Computed values

near-interface P vacancy in a pseudomorphic In0.5Ga0.5As/InP(001) heterostructure (interface 1, 2.3 Å into InP, 4×In coordination) was studied in HSE06 (remark: one site in one model; one charge is only metastable; this method missed its lab check; includes rebonding), where its Franck–Condon (vertical) charge transition level, +2 → +1, above the In0.5Ga0.5As valence band edge equals 0.24 eV, its structural relaxation energy after vertical charging, q = +2 to q = +1 equals 0.72 eV and its offset ΔQ of the potential energy minima in the configuration coordinate diagram, +2/+1 equals 11.9 amu^½ Å. Within HSE06, As on the Ga site near the interface of Al2O3 on As-terminated In0.5Ga0.5As(001) (5.4 Å from interface 2 on the In0.5Ga0.5As side, lower As-terminated In0.5Ga0.5As (001) abutting Al2O3, 4×As coordination) (remark: one site in one model; one charge is only metastable; not converged with the cell's size; this method missed its lab check) is found to have a Franck–Condon (vertical) charge transition level, -2 → -1, above the In0.5Ga0.5As valence band edge of 0.65 eV, a structural relaxation energy after vertical charging, q = -2 to q = -1 of 0.01 eV and an offset ΔQ of the potential energy minima in the configuration coordinate diagram, -1/-2 of 12.3 amu^½ Å.